G0W0@r²SCAN (with r²SCAN's spin-orbit coupling added) predicts that cubic Rb₂Te has a calculated G0W0+SOC direct band gap of 3.64 eV and a smallest vertical gap minus band gap by single-shot GW including spin-orbit effects of 0.15 eV.